Calculated properties

DFT-PBEsol gives tetragonal Ba2 Cu1 Ir1 O6 in I4/m, #87 ((100) plane strained biaxially by +3%, remaining dimensions unchanged) (remark: doubtful) an electronic density of states near the Fermi level (within about 0.2 eV) of 0.644 states/eV per atom, a maximum spin magnetic moment on a single atom of 1.196 Bohr magnetons and a strain energy E$_{s}$ of 9.426 meV per atom.